formula, theory, remark, result
Cl on S's site in free-standing monolayer MoS2 (2H) under 2% biaxial tension, r2SCAN+rVV10, "a lower bound, as the guest's own compounds aren't counted; not checked against measurements", "E^f(q = 0) at the Mo-rich limit, Cl chemical potential set by gaseous Cl₂ -0.50 eV; E^f(q = 0) at the S-rich limit, Cl chemical potential set by gaseous Cl₂ 0.87 eV"
Ta on W's site beside a vacancy of S in free-standing monolayer 2H-WS2, rev-vdW-DF2, "a lower bound, as the guest's own compounds aren't counted; not checked against measurements", formation energy at q = 0 under tungsten-rich conditions with body-centered cubic tantalum as the Ta source 1.25 eV; formation energy at q = 0 under sulfur-rich conditions with body-centered cubic tantalum as the Ta source 0.00 eV
substitutional defect Rh_W in an unsupported 2H-WSe₂ sheet one monolayer thick, r2SCAN+rVV10, "a lower bound, as the guest's own compounds aren't counted; not checked against measurements", "formation energy of the neutral defect under W-rich conditions, with μ_Rh referenced to fcc Rh 2.80 eV; formation energy of the neutral defect under Se-rich conditions, with μ_Rh referenced to fcc Rh 1.18 eV"